Calculations on interstitial B (B<sub>i</sub>) in ordered AlSb<sub>0.5</sub>As<sub>0.5</sub> (space group No. 115) (atomically ordered alloy) with r2SCAN+rVV10 yield a nearest-neighbor B-Al distance (charge state +1) of 2.00 Å, a nearest-neighbor B-As distance (charge state 0) of 1.92 Å and a nearest-neighbor B-As distance (charge state -1) of 1.97 Å.